First-principles data

compound; space group; case; functional; remark; ΔE_sub [eV]
monoclinic Sc₈As₄S₃; No. 12; substitutional Ti impurity at the Sc site (next to 2 As and 3 S), 1 in every 16 substituted; r2SCAN meta-GGA; -; 1.46
Ga5Al3As2Sb6; Pm; Se substituting for As (next to 2 Al and 2 Ga), 1 in 4; r2SCAN+D3(BJ); doubtful: it includes the strain energy of another functional's geometry; 0.13
monoclinic hafnium tungsten molybdenum nitride HfW₃Mo₄N₈; No. 6; substitutional C impurity at the N site (site 2 of 8), 1 in every 16 substituted; r2SCAN meta-GGA; -; 1.22
L12 Ni₃Al; -; substitutional Ge impurity at the Ni site, 1 in every 24 substituted; MS-PBEl; doubtful: it includes the strain energy of another functional's geometry; -0.35
tetragonal Sr-Zn-Ga-Al compound Sr₂ZnGa₃Al₄; No. 115; substitutional Cd impurity at the Ga site (4-fold site), 1 in every 12 substituted; r2SCAN meta-GGA; -; 0.51
cubic double perovskite Sr₂AlTaO₆; -; substitutional Sb impurity at the Al site, 1 in every 4 substituted; DFT-LDA; doubtful: it includes the strain energy of another functional's geometry; 7.56
Mg2CdZnS4; I-42m; Cu substituting for Cd, 1 in 4; PET-OMat-S+D3(BJ) (machine-learned potential); -; 1.48
trigonal potassium sodium copper telluride KNaCu₂Te₂; No. 164; substitutional Sb impurity at the Te site, 1 in every 8 substituted; DFT-LDA; doubtful: it includes the strain energy of another functional's geometry; 1.12
Ti₂InN MAX phase; -; substitutional Mg impurity at the In site, 1 in every 8 substituted; GGA-PBEsol; -; 0.36
monoclinic In₆NP₃As₂; No. 6; substitutional Pb impurity at the In site (site 2 of 6), 1 in every 12 substituted; SCAN+rVV10; doubtful: it includes the strain energy of another functional's geometry; 1.17
monoclinic Ag₂ZnSiO₄; No. 7; substitutional Ni impurity at the Si site, 1 in every 4 substituted; GGA-PBEsol; -; 7.86
tetragonal Mn-Fe-Co compound Mn₂Fe₉Co₅; No. 123; substitutional Ni impurity at the Co site (site 3 of 3), 1 in every 10 substituted; r2SCAN meta-GGA; doubtful: it includes the strain energy of another functional's geometry; 0.30